Calculations on the alpha-PbO<sub>2</sub>-type polymorph of TiO<sub>2</sub> with 3 gallium and 3 tantalum co-substituted for titanium in every 8 formula units (one quasi-random cell, stress-free, space group P1) with r²SCAN+rVV10 (remark: not checked against measurements; the α-PbO2-type cell's phonons weren't tested) yield a mean Ta–X distance (X = bonded atom) of 1.965 Å, an effective number of neighbours coordinating tantalum of 5.5, a mean Ti–X distance (X = bonded atom) of 1.926 Å, an effective number of neighbours coordinating titanium of 5, a mean Ga–X distance (X = bonded atom) of 1.980 Å and an effective number of neighbours coordinating gallium of 5.7.
With ωB97M-V//r²SCAN+rVV10, we obtain for the reaction O-H* + Ru(tmm)(CO)3 → O-Ru(CO)3(tmm·H)* (Ru(tmm)(CO)3 = tricarbonyl(trimethylenemethane)ruthenium) at a full inhibitor layer of trimethoxy(propyl)silane (bound by Si(nPr)(OMe)3 + H* → SiC5H13O2* + CH4O; 1.6 per nm²) on a-Ta<sub>2</sub>O<sub>5</sub> with an OH site density of 4.7 sites/nm² (1.27 nm² cell) (remark: not checked against measurements; a higher saddle may lie on the way; an unconfirmed saddle; one patch of a glass that a learned potential made; the slab has a lower form) an E<sub>TS</sub> − E(separated reactants) of 0.73 eV, an activation barrier from the adsorbed state of 1.45 eV and an inhibitor-induced shift in transition-state energy (inhibited minus uninhibited surface, each at its best site) of 0.49 eV.